Computed values

According to r²SCAN, Y3AgO6 (#2) has an energy of formation of -2.96 eV/atom.
At the r²SCAN level, Mg16PdTi15O48 (R3) shows a volume of 10.2 Å³/atom.
At the r²SCAN level, LiZnSiPN4 (I-4) shows a net moment of 0.00 μB/atom.
According to r²SCAN, KTa3InSb4 (P6/mmm) has an energy of formation of -0.23 eV/atom.